DFT results

Ru(0001), with a full layer of H in fcc hollows, surface Ru atom (bonded to 2 H and 9 Ru, and to C of the adsorbate; 0.1 Å above the adsorbate-free surface's top heavy atom) beside intact adsorbed C2H2, coverage 0.99 per nm²
functional: r2SCAN ΔSCF on r2SCAN+rVV10 geometries
remark: at best metastable, as a reacted form is lower; a bond of the surface opens
Ru 3d5/2 BE (vs. EF, one-point calibration to experiment): 279.99 eV
Ru 3d5/2 relative binding energy (substrate line set to zero): 0.00 eV
initial-state term of ΔEB(Ru 3d5/2) relative to the substrate line: -0.04 eV
final-state contribution to the Ru 3d5/2 core-level shift relative to the substrate peak: 0.04 eV

HfO2(001) (monoclinic, clean surface), Ru atom (bonded to 10 C) of intact adsorbed RuCp2, adsorbate coverage of 0.95 per nm²
functional: PBEsol ΔSCF on r2SCAN+rVV10 geometries
remark: its lab check passed, but had no case like this; the surface is metastable, as it has a lower form; its calibration, in a metal, may not carry over; a bond of the surface opens; less sure for a transition metal in a compound
Ru 3d5/2 binding energy (referenced to the vacuum level of the adsorbate-free surface, calibrated to one measured line): 286.22 eV

amorphous SiO2 bearing 4.1 OH groups per square nanometer, Ru atom (bonded to 3 O of the surface) of the adsorbed product of the step O-H* + O-Ru(EtCp)* → (O)2Ru* + EtCpH (earlier: Ru(EtCp)(dmpd) binds at O-H and loses dmpd as Hdmpd; dmpd = 2,4-dimethylpentadienyl), adsorbate coverage of 0.69 per nm²
functional: PBEsol ΔSCF on r2SCAN+rVV10 geometries
remark: its lab check passed, but had no case like this; one small patch, and a learned potential made the glass; the surface is metastable, as it has a lower form; its calibration, in a metal, may not carry over; the product may have lower forms; less sure, as electrons probably drifted into a level that the hole pulls down; about the mean of a spin-split line; functionals disagree widely; less sure for a transition metal in a compound
Ru 3d5/2 binding energy (referenced to the vacuum level of the adsorbate-free surface, calibrated to one measured line): 288.15 eV

bare RuAl(110), Ru atom (bonded to 4 C, and to 2 Ru and 2 Al of the surface) of intact adsorbed (benzene)(1,3-cyclohexadiene)ruthenium, coverage 1.00 per nm²
functional: RPBE ΔSCF on r2SCAN+rVV10 geometries
remark: its lab check passed, but had no case like this; partly dissociated, with a bond stretched by over 18%; its calibration, in a metal, may not carry over; at best metastable, as a reacted form is lower; less sure for a transition metal in a compound
Ru 3d5/2 BE (vs. EF, one-point calibration to experiment): 279.45 eV

amorphous Al2O3 bearing 7.2 OH groups per square nanometer, Ru atom (in a molecule with no bond to the surface; bonded to 10 C) of intact adsorbed RuCp2, adsorbate coverage of 0.90 per nm²
functional: r2SCAN ΔSCF on r2SCAN+rVV10 geometries
remark: its lab check passed, but had no case like this; one small patch, and a learned potential made the glass; the surface is metastable, as it has a lower form; its calibration, in a metal, may not carry over; less sure for a transition metal in a compound
Ru 3d5/2 binding energy (referenced to the vacuum level of the adsorbate-free surface, calibrated to one measured line): 285.25 eV

clean W(110) surface, Ru atom (in C8H10O2Ru; bonded to 6 C, and to 2 W of the surface) of the adsorbed product of the step Ru(dmbd)(CO)3 → Ru(dmbd)(CO)2* + CO* (dmbd = 2,3-dimethylbutadiene), adsorbate coverage of 0.88 per nm²
functional: r2SCAN ΔSCF on r2SCAN+rVV10 geometries
remark: its lab check passed, but had no case like this; its calibration, in a metal, may not carry over; the product may have lower forms; less sure for a transition metal in a compound
Ru 3d5/2 BE (vs. EF, one-point calibration to experiment): 280.33 eV

bare β-Si3N4(0001), Ru atom (bonded to 7 C, and to N and Si of the surface) of intact adsorbed RuCp2, coverage 0.67 per nm²
functional: PBEsol ΔSCF on r2SCAN+rVV10 geometries
remark: its lab check passed, but had no case like this; the surface is metastable, as it has a lower form; partly dissociated, with a bond stretched by over 18%; its calibration, in a metal, may not carry over; less sure, as electrons probably drifted into a level that the hole pulls down; less sure for a transition metal in a compound
Ru 3d5/2 binding energy (referenced to the vacuum level of the adsorbate-free surface, calibrated to one measured line): 286.44 eV

bare Ta(110), Ru atom (in ORu; bonded to O, and to 2 Ta of the surface) of reacted RuO4 (split into ORu (on Ta) and 3 × O (on Ta)), coverage 0.81 per nm²
functional: PBEsol ΔSCF on r2SCAN+rVV10 geometries
remark: its lab check passed, but had no case like this; its calibration, in a metal, may not carry over; other products may be lower; less sure for a transition metal in a compound
Ru 3d5/2 BE (vs. EF, one-point calibration to experiment): 279.03 eV